First-principles data

Formula  Case  Functional  Remark  Result
isolated neutral Li–Ba atom pair  classical trajectories on the repulsive branch of the lowest potential curve found, at the stated c.m. energy  scalar-relativistic LDA  not checked against measurements  transport cross section at 100 eV 2.49 Å²; transport cross section at 300 eV 1.26 Å²; transport cross section at 1000 eV 0.528 Å²; transport cross section at 3000 eV 0.209 Å²
HfO$_{2}$($\bar{1}$11) (monoclinic, hydroxylated, terminal OH 2.3/nm², bridging OH 2.3/nm²)  gain peak (mostly the antisymmetric deformation of CH3 bonded to O) in the infrared difference spectrum (after less before, reacting groups only, field normal to the surface, 20 cm-1 line width) of the step O-H* + Hf(OMe)4 → O-Hf(OMe)3* + MeOH, cell area 1.3 nm²  r²SCAN+rVV10  such values missed their lab check in r2SCAN+rVV10; the product may have lower forms  harmonic frequency ω 1498 cm^-1